{"formula": "HfZr3Pd2", "sg": "P4mm", "xc": "PET-OMat-S (machine-learned potential)", "elastic constant C44 [GPa]": 55.86, "Poisson's ratio (Hill average)": 0.346, "longitudinal speed of sound in a polycrystal [km/s]": 4.346, "transverse speed of sound in a polycrystal [km/s]": 2.108, "elastic Debye temperature [K]": 259.8}
{"formula": "YSc2Al3N6", "sg": "P3m1", "xc": "PET-OMAD-S (machine-learned potential)", "elastic constant C44 [GPa]": 140.4, "Poisson's ratio (Hill average)": 0.218, "longitudinal speed of sound in a polycrystal [km/s]": 9.418, "transverse speed of sound in a polycrystal [km/s]": 5.657, "elastic Debye temperature [K]": 858.5}
{"formula": "MgY2HfO6", "sg": "R-3", "xc": "PET-OMAD-S (machine-learned potential)", "elastic constant C44 [GPa]": 50.42, "Poisson's ratio (Hill average)": 0.246, "longitudinal speed of sound in a polycrystal [km/s]": 5.976, "transverse speed of sound in a polycrystal [km/s]": 3.470, "elastic Debye temperature [K]": 495.2}
{"formula": "calcium nitride fluoride", "sg": "R-3m", "xc": "PET-OMAD-S (machine-learned potential)", "elastic constant C44 [GPa]": 43.14, "Poisson's ratio (Hill average)": 0.192, "longitudinal speed of sound in a polycrystal [km/s]": 6.586, "transverse speed of sound in a polycrystal [km/s]": 4.066, "elastic Debye temperature [K]": 541.5}
{"formula": "La2AgAl7", "sg": "P-4m2", "xc": "PET-MAD-S 1.6 (machine-learned potential)", "elastic constant C44 [GPa]": 47.54, "Poisson's ratio (Hill average)": 0.278, "longitudinal speed of sound in a polycrystal [km/s]": 5.442, "transverse speed of sound in a polycrystal [km/s]": 3.016, "elastic Debye temperature [K]": 362.6}
{"formula": "ZrNi2P2", "sg": "P-3m1", "xc": "PET-OMat-S (machine-learned potential)", "elastic constant C44 [GPa]": 51.98, "Poisson's ratio (Hill average)": 0.333, "longitudinal speed of sound in a polycrystal [km/s]": 6.114, "transverse speed of sound in a polycrystal [km/s]": 3.060, "elastic Debye temperature [K]": 419.3}
{"formula": "GaInSSe", "sg": "R3m", "xc": "PET-OMat-S (machine-learned potential)", "elastic constant C44 [GPa]": 6.15, "Poisson's ratio (Hill average)": 0.349, "longitudinal speed of sound in a polycrystal [km/s]": 2.536, "transverse speed of sound in a polycrystal [km/s]": 1.220, "elastic Debye temperature [K]": 142.4}
{"formula": "RuIrGe2", "sg": "P4/mmm", "xc": "PBEsol", "elastic constant C44 [GPa]": 74.65, "Drude plasma energy (mean over directions) [eV]": 6.465, "Drude plasma energy (in the basal plane) [eV]": 6.506, "Drude plasma energy (along c) [eV]": 6.381, "resistivity times mean free path, ρλ (mean over directions) [10⁻¹⁶ Ω m²]": 8.880, "resistivity times mean free path, ρλ (in the basal plane) [10⁻¹⁶ Ω m²]": 8.314}
{"formula": "ZrGa2Al", "sg": "I-4m2", "xc": "SevenNet-l3i5 (machine-learned potential)", "elastic constant C44 [GPa]": 33.99, "Poisson's ratio (Hill average)": 0.353, "longitudinal speed of sound in a polycrystal [km/s]": 5.081, "transverse speed of sound in a polycrystal [km/s]": 2.420, "elastic Debye temperature [K]": 311.8}
{"formula": "CsLiHgSe2", "sg": "I-4m2", "xc": "PET-MAD-S 1.6 (machine-learned potential)", "elastic constant C44 [GPa]": 12.39, "Poisson's ratio (Hill average)": 0.248, "longitudinal speed of sound in a polycrystal [km/s]": 2.645, "transverse speed of sound in a polycrystal [km/s]": 1.530, "elastic Debye temperature [K]": 164.6}
{"formula": "CsYW2O8", "sg": "P-3m1", "xc": "PET-MAD-S 1.6 (machine-learned potential)", "elastic constant C44 [GPa]": 13.46, "Poisson's ratio (Hill average)": 0.270, "longitudinal speed of sound in a polycrystal [km/s]": 3.109, "transverse speed of sound in a polycrystal [km/s]": 1.745, "elastic Debye temperature [K]": 208.2}
{"formula": "Ga7As2Sb5", "sg": "R3m", "xc": "PBEsol", "elastic constant C44 [GPa]": 29.39, "Poisson's ratio (Hill average)": 0.258, "Vickers hardness (empirical estimate) [GPa]": 4.815, "longitudinal speed of sound in a polycrystal [km/s]": 4.212, "transverse speed of sound in a polycrystal [km/s]": 2.407, "elastic Debye temperature [K]": 265.9}
{"formula": "Ga4TeS3", "sg": "P3m1", "xc": "rVV10", "elastic constant C44 [GPa]": 8.56, "Poisson's ratio (Hill average)": 0.273}
{"formula": "CaZnC2N4", "sg": "R-3m", "case": "1 + 1 superlattice", "xc": "PBEsol", "elastic constant C44 [GPa]": 6.96, "Poisson's ratio (Hill average)": 0.420, "longitudinal speed of sound in a polycrystal [km/s]": 6.060, "transverse speed of sound in a polycrystal [km/s]": 2.249, "elastic Debye temperature [K]": 329.6}
{"formula": "Sc4PS4", "sg": "I4/m", "xc": "SevenNet-0 (machine-learned potential)", "elastic constant C44 [GPa]": 30.38, "Poisson's ratio (Hill average)": 0.283, "longitudinal speed of sound in a polycrystal [km/s]": 6.233, "transverse speed of sound in a polycrystal [km/s]": 3.429, "elastic Debye temperature [K]": 419.4}
{"formula": "Zn8PdPt", "sg": "P4/m", "xc": "MACE-MPA-0 (machine-learned potential)", "elastic constant C44 [GPa]": 47.91, "Poisson's ratio (Hill average)": 0.342, "longitudinal speed of sound in a polycrystal [km/s]": 3.934, "transverse speed of sound in a polycrystal [km/s]": 1.926, "elastic Debye temperature [K]": 264.6}